Calculated properties

optB88-vdW//rev-vdW-DF2 run on CH3CH2I* on cod-precovered Ru(0001) (1.3 cod/nm²), 1.59 nm² cell, cod: 1,5-cyclooctadiene (remark: the same calculation in rev-vdW-DF2 missed its lab check on clean surfaces) finished: adsorption energy E_ads (negative = bound) = -1.24 eV
RPBE-D3//r2SCAN+rVV10 run on EtSH adsorbed on bare amorphous HfO2, molecular adsorption, coverage 0.84 nm⁻² (remark: not checked against measurements; one small patch, and a learned potential made the glass; at best metastable, as a reacted form is lower in r2SCAN+rVV10) finished: adsorption energy (negative if bound) = -1.27 eV
optB88-vdW//rev-vdW-DF2 run on SiCl2I2 adsorbed on Ni/Si-terminated NiSi(010) (axes b < a < c) (remark: the same calculation in rev-vdW-DF2 missed its lab check) finished: adsorption energy E_ads (negative = bound) = -0.89 eV, E_f (vs. HCl(g), SiH4(g), HI(g), H2(g)) = -3.84 eV
rev-vdW-DF2//r2SCAN+rVV10 run on CO on (111)-oriented diamond with a single hydrogen atom bonded to every surface carbon, molecular adsorption, coverage 1.14 nm⁻² (remark: not checked against measurements) finished: adsorption energy (negative if bound) = -0.08 eV
RPBE//rev-vdW-DF2 run on Rh(acac)(cod) adsorbed on Rh(111) precovered with 23.5 B per nm², 1.57 nm² cell, acac: acetylacetonate, cod: 1,5-cyclooctadiene (remark: the same calculation in rev-vdW-DF2 missed its lab check on clean surfaces; the surface itself rearranges; an adsorbed state may be short-lived; the layer has a lower arrangement that the search missed; the search may have missed a lower arrangement of the layer) finished: adsorption energy E_ads (negative = bound) = -0.21 eV
optB88-vdW//rev-vdW-DF2 run on additional Cl atom adsorbed on the Si-terminated (111) surface of NiSi2 carrying 9.5 preadsorbed Cl per nm², surface cell area 1.15 nm² (remark: the same calculation in rev-vdW-DF2 missed its lab check on clean surfaces; the surface itself rearranges) finished: adsorption energy E_ads (negative = bound) = -2.51 eV, E_ads − E_ads(clean surface), positive if weaker = 1.05 eV
HSE06-D3//r2SCAN+rVV10 run on MoCl5 adsorbed on bare AlN(10-10), coverage 1.08 per nm², intact (remark: not checked against measurements; partly dissociated, with a bond stretched by over 18%; at best metastable, as a reacted form is lower in r2SCAN+rVV10) finished: adsorption energy (negative if bound) = -6.61 eV
rev-vdW-DF2 run on Al(CH3)2Cl on Al/Sc-terminated Al3Sc(111) with 5.2 preadsorbed I atoms/nm², surface cell area 1.16 nm² (remark: this method missed its lab check on clean surfaces; the layer rearranges into a higher form than its reference, and a lower one may exist) finished: adsorption energy E_ads (negative = bound) = -0.88 eV